Calculated properties

monoclinic zirconium oxide [P21/c], scandium-on-zirconium substitution, charge state 0, total spin 1/2, approximate point group C1; DD-PBE0 on HSE06 geometries (remark: a lower, rearranged state exists); total net spin on oxygen atoms: 1.04 electrons; total net spin on scandium atoms: -0.01 electrons; total net spin on zirconium atoms: -0.03 electrons